Calculated properties

SrYGa (No. 129), $\mathrm{Y_{Sr}}^{0}$, 24-atom cell
functional: HLE17
electronic density of states near the Fermi level (within about 0.4 eV): 0.671 states/eV per atom

Ca$_3$MgIn$_{12}$ (No. 123), $\mathrm{He_{i}}^{0}$, 32-atom cell
functional: r2SCAN+SOC
electronic density of states near the Fermi level (within about 0.4 eV): 0.415 states/eV per atom

4H-NbSe$_2$ (No. 187), $\mathrm{Sn_{Nb}}$ (site 1 of 3), 1 in 16
functional: rev-vdW-DF2
remark: doubtful: the cells may differ in a second way, such as a distortion that only some of them made, so their differences needn't come from the stated change
electronic density of states near the Fermi level (within about 0.4 eV): 0.694 states/eV per atom

ZrIrCoZn (No. 216), $\mathrm{Pt_{Ir}}$, 1 in 8
functional: r2SCAN+rVV10
remark: doubtful: the cells may be in different spin or electronic states, so their differences needn't come from the stated change
electronic density of states near the Fermi level (within about 0.4 eV): 0.484 states/eV per atom
total magnetic moment per cell: 3.224 Bohr magnetons

TiMoAl$_4$ (No. 119), $\mathrm{W_{Mo}}$, 1 in 4
functional: optB88-vdW
electronic density of states near the Fermi level (within about 0.4 eV): 0.628 states/eV per atom

Co3Pd (P4/mmm), neutral Pd vacancy, 32-atom cell
functional: BEEF-vdW
electronic density of states near the Fermi level (within about 0.4 eV): 1.199 states/eV per atom
electron spin polarization in an energy window around E$_F$: -76.07 %
total magnetic moment per cell: 44.01 Bohr magnetons
highest spin magnetic moment among all atomic sites: 1.827 Bohr magnetons

Au$_5$In$_6$Sb$_4$ (No. 1), $\mathrm{Cd_{In}}$ (site 5 of 6), 1 in 12
functional: r2SCAN-L
electronic density of states near the Fermi level (within about 0.4 eV): 0.372 states/eV per atom

Ta$_2$Mo$_3$CrC$_6$ (No. 156)
functional: HISS
electronic density of states near the Fermi level (within about 0.4 eV): 0.315 states/eV per atom

Ba2Ir3O8 (C2/m), neutral O vacancy (site 2 of 3), 26-atom cell
functional: HSE06
remark: doubtful: the average over energy may be far from the value at the Fermi level itself, and can even change the other way
electronic density of states near the Fermi level (within about 0.4 eV): 0.236 states/eV per atom

La$_4$Pt$_3$Au (No. 221), $\mathrm{Au_{La}}^{0}$ (next to 2 Au and 4 Pt), 32-atom cell
functional: HSE06
electronic density of states near the Fermi level (within about 0.4 eV): 0.494 states/eV per atom

Co$_5$Ga$_3$ (No. 65)
functional: BEEF-vdW
electronic density of states near the Fermi level (within about 0.4 eV): 0.945 states/eV per atom
electron spin polarization in an energy window around E$_F$: -42.34 %
highest spin magnetic moment among all atomic sites: 1.786 Bohr magnetons

TaVMn (No. 74)
functional: HSE06
remark: doubtful: the cells may be in different spin or electronic states, so their differences needn't come from the stated change
electronic density of states near the Fermi level (within about 0.4 eV): 0.475 states/eV per atom

Ca$_3$Zn$_2$As$_4$ (No. 12), $\mathrm{Mg_{Zn}}$, 1 in 8
functional: r2SCAN
electronic density of states near the Fermi level (within about 0.4 eV): 0.113 states/eV per atom

Heusler NbCo2Al (Fm-3m), neutral Co-on-Nb antisite, 32-atom cell
functional: PBEsol
electronic density of states near the Fermi level (within about 0.4 eV): 0.643 states/eV per atom
electron spin polarization in an energy window around E$_F$: 3.44 %
total magnetic moment per cell: 16.21 Bohr magnetons
highest spin magnetic moment among all atomic sites: 1.448 Bohr magnetons

CaCo$_2$BP (No. 107), $\mathrm{Pd_{Co}}$, 1 in 10
functional: r2SCAN+rVV10
electronic density of states near the Fermi level (within about 0.4 eV): 0.397 states/eV per atom

CuAg$_3$Sb$_4$ (No. 8)
functional: r2SCAN-L
electronic density of states near the Fermi level (within about 0.4 eV): 0.438 states/eV per atom

Zr2TiN2 (C2/m), neutral Zr vacancy (4-fold site), 30-atom cell
functional: PBEsol
electronic density of states near the Fermi level (within about 0.4 eV): 0.480 states/eV per atom

ZrTa$_4$C$_3$ (No. 194), $\mathrm{Sn_{Ta}}$ (6-fold site), 12.5% Sn
functional: rMS-RPBEl
electronic density of states near the Fermi level (within about 0.4 eV): 0.518 states/eV per atom

Ca$_2$Pd$_3$AgAs$_4$ (No. 115), $\mathrm{Au_{Ag}}$, 1 in 4
functional: SG4
electronic density of states near the Fermi level (within about 0.4 eV): 0.348 states/eV per atom

Au$_5$AgSb (No. 123)
functional: r2SCAN
electronic density of states near the Fermi level (within about 0.4 eV): 0.350 states/eV per atom

Mn2B (I4/mcm), O substituting for B, 12.5% O
functional: PBEsol
electronic density of states near the Fermi level (within about 0.4 eV): 0.998 states/eV per atom

TaRhCo2 (P4/mmm), Ni substituting for Rh, 25% Ni
functional: PBEsol
remark: doubtful: the average over energy may be far from the value at the Fermi level itself, and can even change the other way
electronic density of states near the Fermi level (within about 0.4 eV): 0.938 states/eV per atom

Ta2MoS5Se, neutral Se vacancy in a sheet, 36-atom cell
functional: rev-vdW-DF2
electronic density of states near the Fermi level (within about 0.4 eV): 0.458 states/eV per atom

LiPVO$_4$F (No. 2), $\mathrm{Mo_{V}}$ (site 1 of 2), 16.7% Mo
functional: PBEsol
electronic density of states near the Fermi level (within about 0.4 eV): 0.361 states/eV per atom
electron spin polarization in an energy window around E$_F$: 100 %
total magnetic moment per cell: 13 Bohr magnetons

Cu3Au-type Pt$_3$Sn, $\mathrm{Cu_{Sn}}$, 25% Cu
functional: HSE06
electronic density of states near the Fermi level (within about 0.4 eV): 0.523 states/eV per atom

HfZr2TiN4 (P3m1), Ta substituting for Zr (site 2 of 2), 1 in 8
functional: rMS-RPBEl
electronic density of states near the Fermi level (within about 0.4 eV): 0.298 states/eV per atom

Ta$_5$C$_2$N$_3$ (No. 8), $\mathrm{Zr_{Ta}}$ (site 5 of 5), 1 in 15
functional: r2SCAN-L
electronic density of states near the Fermi level (within about 0.4 eV): 0.485 states/eV per atom

Hf$_2$WTiO$_8$ (No. 71)
functional: r2SCAN
remark: doubtful
electronic density of states near the Fermi level (within about 0.4 eV): 0.264 states/eV per atom
electron spin polarization in an energy window around E$_F$: 76.10 %

Rh$_3$CuAl$_4$ (No. 47), $\mathrm{Li_{Cu}}$, 1 in 4
functional: optB86b-vdW
electronic density of states near the Fermi level (within about 0.4 eV): 0.354 states/eV per atom

TaMo$_2$Si$_6$ (No. 21), $\mathrm{V_{Ta}}^{0}$, 36-atom cell
functional: r2SCAN+SOC
electronic density of states near the Fermi level (within about 0.4 eV): 0.299 states/eV per atom

MnNi$_3$ (No. 194), $\mathrm{Cd_{Mn}}$, 1 in 6
functional: optB88-vdW
electronic density of states near the Fermi level (within about 0.4 eV): 1.285 states/eV per atom
electron spin polarization in an energy window around E$_F$: -3.59 %
total magnetic moment per cell: 24.72 Bohr magnetons
highest spin magnetic moment among all atomic sites: 3.132 Bohr magnetons

LaCuO$_3$ (No. 74), $\mathrm{Pd_{Cu}}$, 1 in 8
functional: HSE06
remark: doubtful: the cells may differ in a second way, such as a distortion that only some of them made, so their differences needn't come from the stated change
electronic density of states near the Fermi level (within about 0.4 eV): 0.067 states/eV per atom